orthorhombic In3AsSSe2 [Pmn2_1, No. 31], (100) surface plane, t_film = 6.2 Å | HISS | calculated smallest direct gap 2.276 eV
orthorhombic Rb2PdF3Cl [Amm2, No. 38], (110) surface plane, t_film = 8.9 Å | HSE | calculated smallest direct gap 3.583 eV
SiN2 [Pa-3], (001) surface, 6.7 Å film | HSEsol | calculated smallest direct gap 4.647 eV
monoclinic Rb2ZnAsH [P2_1/m, No. 11] | DFT-LDA | calculated smallest direct gap 1.446 eV
trigonal PbZnSeTe [P3m1, No. 156], sheet, 2-layer-thick film | HSE06+D3 | calculated smallest direct gap 1.335 eV | hole mass (harmonic mean over directions) 1.046 m_e
trigonal CsLiZrF6 [P312, No. 149], (11-20) surface plane, t_film = 5.5 Å | HSE | calculated smallest direct gap 8.886 eV
trigonal GeBiTe3 [P-31m, No. 162], sheet, 3-layer-thick film | GW (G₀W₀@r2SCAN) | calculated smallest direct gap 1.340 eV
SrGeF, (11-20) film, thickness ≈ 8 Å, indices referred to the ordered cell | GGA-PBEsol | calculated smallest direct gap 0.430 eV
tetragonal In2Ga3Sb5 [I-4m2, No. 119], (100) surface plane, t_film = 8.9 Å | r2SCAN+rVV10 | calculated smallest direct gap 0.682 eV [expt.: bulk Ga0.6In0.4Sb (alloy, F-43m): band gap 0.4 eV (polycrystal, 300 K, electrical and optical)]
cubic magnesium silicide [Fm-3m, No. 225], (111) surface plane, t_film = 7.3 Å | DFT-LDA | calculated smallest direct gap 1.219 eV [expt.: bulk Mg2Si (Fm-3m): smallest direct gap 2.17 eV]
monoclinic CsZnAs [C2/m, No. 12], (010) surface plane, t_film = 10.4 Å | HSE12s | calculated smallest direct gap 1.673 eV
monoclinic GaAlN2 [Cm, No. 8], (010) surface plane, t_film = 7.9 Å | HSE06@PBE | calculated smallest direct gap 3.467 eV